{"formula": "hexagonal lanthanum sesquioxide", "sg": "P-3m1", "case": "interstitial oxygen (O(i)), charge -1, spin 1/2, about C2h symmetry, nucleus: La with 8 O at 2.39 to 2.83 Å, 2.69 Å from the atom with the most spin, mean of 2 alike", "xc": "r2SCAN on HSE06 geometries", "remark": "this charge is never the stable one; the isotropic part lacks core polarization", "isotropic hyperfine constant a_iso of ¹³⁹La [MHz]": -15.8, "anisotropic ¹³⁹La hyperfine coupling constant b (A∥ = a + 2b) [MHz]": 2.87}